DFT results

Rb2PuO2Cl4 (C2/m), (100) surface, ending in Rb over O / r2SCAN+rVV10 / tensile surface stress averaged over directions: 0.0 N/m
Rb2WBr6 (20-1) (C2/m, #12), terminated by RbBr3 over W / r2SCAN+U+rVV10 / tensile surface stress averaged over directions: 0.1 N/m
eta-Ti3N2 (R-3m), (0001) surface, ending in Ti over N / r2SCAN / tensile surface stress averaged over directions: 0.1 N/m
SrAgAl6 (001) (P4/mmm, #123), terminated by a half-occupied layer of Sr over Al / r2SCAN / tensile surface stress averaged over directions: 1.9 N/m
Ba2SmReO6 (110) (Fm-3m, #225), terminated by 2 O over Ba2SmReO2 / r2SCAN / tensile surface stress averaged over directions: -0.1 N/m
La5Rh4 (100) (Pnma, #62), terminated by Rh over 2 La and 2 La / r2SCAN / tensile surface stress averaged over directions: 0.8 N/m
B2 RhGa (Pm-3m), (110) surface, ending in RhGa over RhGa / r2SCAN / tensile surface stress averaged over directions: 4.6 N/m
La3Cr2N6 (001) (I4/mmm, #139), terminated by N over La / r2SCAN / tensile surface stress averaged over directions: -1.4 N/m
SrFe2As2 (001) (I4/mmm, #139), terminated by a half-occupied layer of Sr over As / r2SCAN / tensile surface stress averaged over directions: -0.1 N/m
wurtz-stannite Cu2FeSiS4 (110), terminated by FeS over CuS / r2SCAN / tensile surface stress averaged over directions: -0.2 N/m
Ba2SbTeSe5 (Cmc21), (100) surface, ending in Ba2SbTeSe5 over Ba2SbTeSe5 / r2SCAN+rVV10 / tensile surface stress averaged over directions: -0.2 N/m
half-Heusler YPtSb (100), terminated by a half-occupied layer of Pt over YSb / r2SCAN / tensile surface stress averaged over directions: 0.2 N/m
Y2CdGe2 (100) (P4/mbm, #127), terminated by a half-occupied layer of Cd over Ge / r2SCAN / tensile surface stress averaged over directions: 0.5 N/m
Mo2RuB2 (Pnnm), (100) surface, ending in Mo over RuB2 / r2SCAN / tensile surface stress averaged over directions: 2.9 N/m
KSb2(PO4)(SO4)2 (010) (P-1, #2), terminated by a half-occupied layer of O over a half-occupied layer of O and OS / r2SCAN / tensile surface stress averaged over directions: 0.4 N/m
gersdorffite-P213 (NiAsS), (100) facet, terminated by AsS over 2 Ni / r2SCAN / tensile surface stress averaged over directions: 2.6 N/m